{"formula": "near-interface oxygen vacancy in a-Y2O3/a-SiO2", "case": "1.3 Å into the amorphous Y2O3 from interface 1, total charge 0, reaction: among the atoms of the O vacancy + H2, a step that breaks Y-O, Y-H, Y-O and Y-H and forms Y-H, Y-O, Y-H and Y-H", "xc": "RPBE", "remark": "one path at one site in one model; an end point may not be fully relaxed; the path dips below its end; not checked against measurements", "EFS relative to neutral site + H2(g) [eV]": -1.24}